methylated amorphous SiO2 (a model of SiOCH), with 2.8 Si-CH3 and 1.4 OH per nm², bis(ethylcyclopentadienyl)ruthenium adsorbed on a full inhibitor layer of hexamethyldisilazane (bound by SiMe3(NHSiMe3) + H* → SiC3H9* + SiC3H11N; 0.7 per nm²), 1.45 nm² cell by transition-state theory on optB88-vdW//r2SCAN+rVV10 (remark: not checked against measurements; one patch of a glass that a learned potential made; the slab may have a lower form; with estimated vibrations) → Arrhenius desorption activation energy of the intact molecule at 250 °C 0.85 eV, log10 of the rate constant for non-dissociative desorption in s⁻¹ at 150 °C 8.0, log10 of the rate constant for non-dissociative desorption in s⁻¹ at 250 °C 10.0, log10 of the rate constant for non-dissociative desorption in s⁻¹ at 350 °C 11.3
a-Si$_3$N$_4$ with 4.3 NH$_2$/nm² and 4.3 NH/nm², tris(acetylacetonato)ruthenium adsorbed on a full inhibitor layer of acetic acid (bound by AcOH + NH2* → C2H3O2* + NH3; 4.3 per nm²), cell footprint 1.16 nm² by transition-state theory on HSE06-D3(BJ)//r2SCAN+rVV10 (remark: not checked against measurements; crowded by its periodic images; one patch of a glass that a learned potential made; the slab has a lower form; with estimated vibrations) → Arrhenius desorption activation energy of the intact molecule at 250 °C 0.93 eV, log10 of the rate constant for non-dissociative desorption in s⁻¹ at 150 °C 8.2, log10 of the rate constant for non-dissociative desorption in s⁻¹ at 250 °C 10.4, log10 of the rate constant for non-dissociative desorption in s⁻¹ at 350 °C 11.8